Computed values

## In4B2N5As (P3m1, #156)
r²SCAN results
D(E) averaged from about 0.4 eV below to about 0.4 eV above E_F: 0.166 states/eV per atom

## Hg2Cd3Se4Te (Imm2, #44)
GGA-PBEsol results
remark: without LO-TO splitting
highest optical phonon frequency at Γ: 186 1/cm

## Zr2Co2Cu (Immm)
r²SCAN results
ΔE_f: -0.19 eV per atom

## YSi2 (P6/mmm, #191), +2.25% shear strain between [1-100] and [11-20]
SOGGA results
D(E) averaged from about 0.2 eV below to about 0.2 eV above E_F: 0.576 states/eV per atom
mean magnitude of the group velocity on the Fermi surface: 6.875 10⁵ m/s

## V2Mg2SrO8 (R3m, #160)
HSE results
cell volume per atom: 12.5 Å³ per atom

## rock salt NpN
PET-OMat-S (machine-learned potential) results
ΔE_f: -1.22 eV per atom
experimental value: formation enthalpy = -305 kJ/mol (298.15 K, assessed value, from vaporisation data near 2000 K, vapour pressure measurements)

## Ir3ZrGe2Si2 (Pm, #6)
mBEEF results
D(E) averaged from about 0.2 eV below to about 0.2 eV above E_F: 0.427 states/eV per atom

## NbAs2 (C2/m, #12), started as C2
r²SCAN results
arithmetic mean of the Voigt and Reuss shear moduli: 96.90 GPa
aggregate Young's modulus Y (VRH): 234.6 GPa
E − E(C2/m): 0.00 meV atom⁻¹
VRH Poisson's ratio: 0.211
polycrystalline longitudinal elastic wave velocity v_l: 5.982 km/s
polycrystalline shear wave velocity: 3.622 km/s

## Mg3Co2Mn (P4/mmm, #123), on the lattice of MnCo2Tl3
PBEsol+SOC results
D(E) averaged from about 0.2 eV below to about 0.2 eV above E_F: 1.046 states/eV per atom
maximum atom-resolved spin moment: 3.998 μ_B
maximum magnitude of the site-projected orbital moment: 0.103 μ_B

## Rb2Al2Se3S (P1), at 2 GPa
HSE results
longest Al–neighbour distance in the first coordination sphere: 2.383 Å
volume strain ε_V: -10.77 %

## C7H7IN2S (P-1, #2), at 2 GPa
r²SCAN+D3(BJ) results
effective mass of electrons: 2.66 m_e

## AlIn2ScN4 (I4/mmm, #139)
RPA@r²SCAN results
ΔE_f: -0.67 eV per atom

## UPO (P4/nmm)
AM05+U+SOC results
maximum atom-resolved spin moment: 1.672 μ_B
maximum magnitude of the site-projected orbital moment: 3.166 μ_B

## Sn4VS10 (P-3m1, #164)
rVV10 results
ΔE_f: -0.55 eV per atom

## Ba5Zn6 (P-6m2)
GGA-PBEsol results
bulk elastic modulus: 26 GPa

## SnSi5 (P3m1)
GFN1-xTB (tight binding) results
bulk elastic modulus: 73 GPa